First-principles data

gaseous Ni(nacnac)2, nacnac: N,N'-dimethyl-2,4-pentanediiminato by ωB97M(2)//PBE0-D3(BJ) => open-shell broken-symmetry singlet energy relative to the triplet 5.7 kJ mol⁻¹
gaseous RuF6 by r2SCAN-D4//PBE0-D3(BJ) => open-shell broken-symmetry singlet energy relative to the triplet 30.2 kJ mol⁻¹
gaseous MoHCl3(NCMe)2, NCMe: acetonitrile by r2SCAN-D4//PBE0-D3(BJ) => open-shell broken-symmetry singlet energy relative to the triplet 34.3 kJ mol⁻¹
gaseous [VPh4]2 by ωB97M-V//PBE0-D3(BJ) (remark: a ground state's spin is unsure) => open-shell broken-symmetry singlet energy relative to the triplet 0.1 kJ mol⁻¹